formula & symmetry & functional & remark & WInO4–MoInO4 mixing energy (P21/c endmembers as reference) [meV atom⁻¹] \\
\hline
MoWIn2O8 & P-1, No. 2 & BLYP & doubtful: it includes the strain energy of another functional's geometry & -14.10 \\